Simulation summary

## CaMoSe4 (I4_1/a)
DFT (r2SCAN) results
remark: doubtful: the gap is so narrow that the bands may be inverted
electron effective mass: 0.76 m_e

## PdSiS4 (C2/m)
r²SCAN+D3(BJ) results
remark: doubtful
electron effective mass: 0.41 m_e

## Sr2InBiO6 (C2/m)
DFT-PBEsol results
electron effective mass: 0.42 m_e

## InSbO3 (R3m)
MS-B86bl results
electron effective mass: 0.42 m_e

## RbK4F5 (C2/m)
DFT (r2SCAN) results
electron effective mass: 0.53 m_e

## Ag2In2Se3S (C2)
DFT (r2SCAN) results
electron effective mass: 0.08 m_e

## Hg3TeS2 (C2)
TM results
electron effective mass: 0.61 m_e

## BiGaSeO6 (P312)
DFT (r2SCAN) results
electron effective mass: 0.77 m_e

## BeCdGe2P4 (I-4)
DFT-PBEsol results
remark: doubtful
electron effective mass: 0.25 m_e

## CsNO2 (cesium nitrite) (Cm)
DFT-PBEsol results
remark: doubtful
electron effective mass: 6.73 m_e

## Cs2RbI3 (P-3m1)
DFT-PBEsol results
electron effective mass: 0.33 m_e

## SrPbCdO2ICl (Cm)
DFT (r2SCAN) results
electron effective mass: 0.80 m_e